DFT results

HSE06 ΔSCF on r²SCAN+rVV10 geometries run on aminated (001) surface of monoclinic HfO2 with 3.8 bridging NH2 and 3.8 bridging OH groups per nm², O atom (in OH; bonded to H, and to 2 Hf of the surface) of reacted H2O (split into OH (on Hf) and H (on N)), coverage 0.95 per nm² (remark: its lab check passed, but had no case like this; the surface is metastable, as it has a lower form; other products may be lower) finished: binding energy Eb of the oxygen 1s level with respect to the vacuum level of the surface without adsorbates (calibrated to one measured line) = 535.88 eV, O 1s CLS relative to the substrate component = 1.19 eV
HSE06 ΔSCF on r²SCAN+rVV10 geometries run on α-cristobalite SiO2(101) surface with 4.9 OCH3 groups per nm², O atom (in CO; bonded to C) of reacted CO (turned into C2H3O (with CH3 from the slab, on O)), coverage 0.61 per nm² (remark: its lab check passed, but had no case like this; other products may be lower) finished: binding energy Eb of the oxygen 1s level with respect to the vacuum level of the surface without adsorbates (calibrated to one measured line) = 536.58 eV, O 1s CLS relative to the substrate component = -0.22 eV